DFT results

At the PET-OMat-S (machine-learned potential) level, Bi2RuFeO6 (R3) (remark: without LO-TO splitting) shows a top optical phonon of 607 cm⁻¹.
At the DFT-PBEsol level, zirconium silicon selenide (P4/nmm, No. 129) shows an energy of formation of -1.18 eV per atom.
At the HSEsol level, ordered Sc$_{0.5}$Al$_{0.5}$N (P4/mmm, No. 123) shows a calculated smallest direct gap of 1.734 eV.
According to GFN1-xTB (tight binding), NbW2MoSe8 (Pmm2) (remark: doubtful: the average over energy may be far from the value at the Fermi level itself, and can even change the other way) has a density of states within about 0.4 eV of the Fermi level of 0.307 states/eV per atom.
According to revPBE, IrAl2 (P4/mmm) (+1.5% uniaxial strain along [110]) has a density of states within about 0.2 eV of the Fermi level of 0.317 states/eV per atom and a mean Fermi velocity of 8.557 10⁵ m/s.
According to PET-MAD-S 1.6+D3(BJ) (machine-learned potential), orthorhombic BiIr2NbS8 (Pmn2_1, no. 31) (biaxially strained by +2% in the (001) plane, cell otherwise fixed) has an energy relative to the unstrained cell of 8.406 meV/atom and a mean in-plane stress, positive in tension of 3.159 GPa.
According to WC, Ag$_{3}$Zn$_{3}$Ge$_{2}$ (Pmm2, No. 25) (+2.4% equibiaxial strain in (001)) has a density of states within about 0.2 eV of the Fermi level of 0.357 states/eV per atom.
According to DFT-r2SCAN, InAl2BP4 (P3m1) (+0.75% uniaxial strain along [0001]) (remark: without LO-TO splitting) has a top optical phonon of 687 cm⁻¹.
At the PBE+U level, Ba4FeTaO8 (Cmmm) shows a volume of 16.1 Å³ per atom.
According to r2SCAN+D3(BJ), Cd2AsBr (R3m) has a calculated band gap of 0.00 eV.
At the GFN1-xTB (tight binding) level, zinc-blende Sn$_{0.5}$Ge$_{0.5}$ shows a transverse speed of sound in a polycrystal of 2.009 km/s and an elastic Debye temperature of 220.5 K.
According to DFT (LDA), a two-dimensional structure of germanium telluride has an ionization potential of 4.28 eV.
At the DFT-HSE06 level, marcasite-type osmium diphosphide (+2% uniaxial deformation along [100], cell otherwise fixed) shows a calculated band gap of 1.45 eV. Experimentally, unstrained OsP2 (Pnnm) has an optical gap of 1.2 eV (ceramic, 298 K, approximate, sintered sample, diffuse reflectance).
According to B3LYP, ordered Hf$_{0.75}$Zr$_{0.25}$O$_{2}$ (P$\bar{4}$2m, No. 111) (remark: doubtful: it includes the strain energy of another functional's geometry) has an energy relative to the Amm2 order of -0.149 meV/atom.
According to GW (G₀W₀@PBE), ordered Si$_{0.5}$Ge$_{0.5}$ (I$\bar{4}$m2, No. 119) (+1% uniaxial deformation along [110]) has a calculated smallest direct gap of 0.969 eV.
At the DFT-PBEsol level, ordered Hf$_{0.5}$Zr$_{0.5}$O$_{2}$ (Cmmm, No. 65) (under 12 GPa pressure) shows a volume of 11.9 Å³ per atom.